Calculated properties

| Crystal | Space group | Case | Method | Result |
|---|---|---|---|---|
| Mo3TaW2 | P2/m | constrained to the Ti2TaMo3 lattice | HSE06 hybrid DFT | density of states within about 0.2 eV of the Fermi level 0.313 states/eV per atom |
| C49 zirconium disilicide | - | external pressure of 6 GPa | r2SCAN meta-GGA | density of states within about 0.2 eV of the Fermi level 0.202 states/eV per atom |
| kotulskite (palladium monotelluride) | - | - | N12 | density of states within about 0.2 eV of the Fermi level 0.507 states/eV per atom; mean Fermi velocity 5.898 10⁵ m/s |
| Al4N3P | P3m1 | - | DFT (PBEsol) | density of states within about 0.2 eV of the Fermi level 0.069 states/eV per atom; shear modulus (Hill average) 71.84 GPa; Young's modulus (Hill average) 186.0 GPa; elastic constant C11 248.9 GPa; elastic constant C12 97.63 GPa; elastic constant C13 97.36 GPa |
| TiW2SiC4 | P3m1 | ε_biax = -1% in the (0001) plane | DFT-LDA | density of states within about 0.2 eV of the Fermi level 0.470 states/eV per atom |
| fluorite-type Sn2Pt | - | - | HSEsol | density of states within about 0.2 eV of the Fermi level 0.253 states/eV per atom; mean Fermi velocity 10.96 10⁵ m/s |
| SnAg2BeTe4 | I-42m | - | v2-sregTM | density of states within about 0.2 eV of the Fermi level 0.108 states/eV per atom |
| MnSr2O2Cl2 | I4/mmm | - | PBEsol+SOC | density of states within about 0.2 eV of the Fermi level 0.302 states/eV per atom; largest spin moment on one atom 4.077 μB; largest orbital moment on one atom, in size 0.008 μB |
| SnInAg | Cm | - | OFR2 | density of states within about 0.2 eV of the Fermi level 0.392 states/eV per atom; mean Fermi velocity 10.99 10⁵ m/s |
| cobalt monosilicide | Immm | [010], [001] shear strain component = +3.38% | AM05 | density of states within about 0.2 eV of the Fermi level 0.556 states/eV per atom; mean Fermi velocity 3.020 10⁵ m/s |
| Ga2PdPtTi2 | P-6m2 | external pressure of 8 GPa | WC | density of states within about 0.2 eV of the Fermi level 0.595 states/eV per atom |
| AlAg8 | I4/mmm | - | DFT (PBEsol) | density of states within about 0.2 eV of the Fermi level 0.280 states/eV per atom |